Simulation summary

With r²SCAN molecular dynamics, we obtain for the recoil ejection of Hf from the surface of initially bare amorphous HfO2, then modified (O replaced by 2 Br: 0.8 per nm²) (kick along the outward normal to the Hf atom, which has 5 Hf-O and 1 Hf-Br bonds to the surface and lies 1.65 Å below the highest atom, 1.19 nm² cell at 0 K) (remark: not checked against measurements; it probably comes clear as an ion, and the cost of making it neutral is counted; it passes close to another atom; a learned potential made the glass; from the kinematics of one elastic head-on hit from behind, so not a sputtering threshold) a minimum He ion energy needed to transfer the threshold recoil energy of 218 eV, a minimum Ne ion energy needed to transfer the threshold recoil energy of 51.3 eV, a minimum Ar ion energy needed to transfer the threshold recoil energy of 31.3 eV, a minimum Kr ion energy needed to transfer the threshold recoil energy of 21.5 eV, a minimum Xe ion energy needed to transfer the threshold recoil energy of 19.2 eV and an electron energy at which the maximum energy transfer T_max equals the threshold recoil energy of 837 keV.
Calculations on Li and Ga co-doped wurtzite ZnO (16.7% and 16.7% of cation sites, respectively) (cell relaxed to zero stress, single Zn₃₂Li₈Ga₈O₄₈ SQS, lowest-energy polarization inversion path found with no imposed uniformity, 48 f.u.) with r²SCAN+rVV10 (remark: not checked against measurements) yield an activation barrier for ferroelectric switching of 53.6 meV per formula unit.
With PBEsol, we obtain for the band of the Si-O stretch of O bonded to Ru and Si (one mode per cell) at the reacting site before the step O-Ru(C5H5)* + H2O + H2O → O-Ru(OH)* + CpH + H2O (earlier: RuCp2 binds at O-H and loses Cp as CpH) on α-cristobalite SiO2(101) with 4.9 single silanols per nm² (1.6 nm² cell) a bond length averaged over the stretching bonds of 1.605 Å.
Calculations on SiH₂(CH₃)₂ adsorbed on the W(110) surface with rev-vdW-DF2 (remark: this method missed its lab check on binding energies) yield a harmonic Gibbs free energy of adsorption at 10 Pa and 200 °C of -1.09 eV, a harmonic Gibbs free energy of adsorption at 10 Pa and 300 °C of -0.83 eV and a harmonic Gibbs free energy of adsorption at 10 Pa and 400 °C of -0.57 eV.
Calculations on a Ga atom (bonded to 4 O; 2.44 Å from the defect) at interstitial H (charge +1; as a hydroxyl; nearest metals Ga at 2.4 Å, Ga at 2.4 Å, Ga at 2.5 Å, Ga at 2.9 Å and Zn at 3.1 Å) in amorphous Ga-Zn oxide (Ga:Zn = 5:1) with LAK on r²SCAN geometries (remark: such values missed their lab check; a learned potential made the glass) yield a C_Q(⁷¹Ga) of -36.2 MHz.
With r2SCAN, we obtain for substitutional vanadium in cubic C [Fd3̄m] (spin-polarized, total moment 0 μB at charge state +1 and 1 μB at charge state 0) a ΔQ (+1/0) of 4.03 amu^½ Å and a peak atomic displacement for the +1/0 charge-state pair of 0.53 Å.
With rev-vdW-DF2, we obtain for an ordered monolayer of the phosphonic acid C8H19O3P (R-PO(OH)2 → RPO3H* + ½ H2, R = octyl) on uncoated θ-TaN(0001) whose outermost layer is Ta (4.48 molecules/nm², 1 per cell) (remark: this kind of calculation missed its lab check) a d_SAM (top uncoated-surface atom to top adsorbate atom, excl. H) of 11.2 Å.
With r²SCAN with semicore states, we obtain for an O atom (bonded to 2 In and 2 Zn at 2.03 to 2.25 Å) (the higher in coupling of 2 such) in amorphous oxide of In and Zn in the atomic ratio 5:1 (undefected host, quenched structure no. 5) (remark: such values missed their lab check; a learned potential made the glass) a ¹⁷O quadrupole coupling constant (C_Q) of 3.43 MHz.
Calculations on the aqueous oxidation of the Si-Sn bond of SiH2(OH)-SnH3 (a cluster model of SiGeSn) by H2O2 (3 further explicit waters, etchant at 1 mol/L, multistep oxidation) with ωB97M-V/C-PCM//B3LYP-D4 (remark: this method missed its lab check; in ωB97M-V/SMD it lies below a neighboring minimum, so is no barrier from that side) yield a free energy of activation from the separated reactants to the first transition state at 25 °C (Si–O bond formation with 2 hydrogen transfers) of 73.9 kJ mol⁻¹ and a ΔG(TS2, 2 H transfers) vs. separated reactants at 25 °C of 72.6 kJ mol⁻¹.
Calculations on a surface N atom (bonded to 2 H and Si, and to Ga of the adsorbate; donating 2 H bonds to N; 0.1 Å above the adsorbate-free surface's top heavy atom) beside intact adsorbed GaMe3 on β-Si₃N₄ (101̄0) with surface densities of 4.5 nm⁻² for NH₂ and 4.5 nm⁻² for NH (adsorbate coverage of 0.76 per nm²) with r²SCAN+rVV10 yield a bond length d(N-H) of 1.02 Å, a bond length d(N-Si) of 1.77 Å, a N(surface)-Ga(adsorbate) bond distance of 2.13 Å and a minimum hydrogen–acceptor distance in hydrogen bonds donated to nitrogen of 1.98 Å.
Calculations on mode I cleavage on (101̄1) in rhombohedral LiNbO₃ [R3c] (LiNbO₃-type structure, corrugated cut with sides interlocking by 0.60 Å, O outermost on both sides) with r2SCAN (remark: this cut was chosen for its relaxed work, and a flat one may break fewer bonds) yield an energy per unit area to pull the two half-crystals rigidly apart by 1.05 Å of 2.284 J m-2, an energy per unit area to pull the two half-crystals rigidly apart by 1.4 Å of 3.024 J m-2, an energy per unit area to pull the two half-crystals rigidly apart by 1.9 Å of 3.757 J m-2, an energy per unit area to pull the two half-crystals rigidly apart by 2.6 Å of 4.290 J m-2 and an energy per unit area to pull the two half-crystals rigidly apart by 3.6 Å of 4.556 J m-2.
Calculations on the first intermediate in the aqueous cleavage of the Hf-O bond of Hf(OSiH3)2(OH)-OSiH3 (a cluster model of a silicate of Hf) by H2O2 (keeping its O-O bond) (3 further explicit waters, etchant at 1 mol/L, a path on which the metal first binds the new group; at this point: with the bond whole and a new group other than water on the metal) with B3LYP-D4/C-PCM yield a Hf–O(leaving group) distance of 2.028 Å.